Calculated properties

1. gas-phase dissociative electron attachment e⁻ + TeH(NEt2) → TeH⁻ + NEt2: CCSD(T)//ωB97X-D3(BJ) (remark: not checked against measurements) thermochemical onset at 0 K -0.33 eV